{"formula": "Ir3PtSn4", "sg": "Pmna", "xc": "r²SCAN", "average volume per atom [Å³ per atom]": 19.6}